bare TiN(100) versus amorphous SiO2 with 4.1 OH per nm², initial uptake of (1-ethyl-1,4-cyclohexadiene)(ethylbenzene)ruthenium after the inhibitor butanethiol (100 Pa; a full layer wherever it stays), precursor at 10 Pa / transition-state theory on optB88-vdW//r²SCAN+rVV10 (no better than guessing on published processes) (remark: r2SCAN+rVV10 missed its lab check on sticking probabilities; first steps on ideal surfaces, not a film's selectivity; one patch of a glass that a learned potential made; the reference surface relaxed to a lower form; the slab has a lower form; this approach missed its lab check on selectivity; uptake on SiO2 is rough; uptake on TiN(100) may be too low) / decimal log of the ratio of uptake rates on TiN(100) and on SiO$_{2}$ at 150 °C: -75.5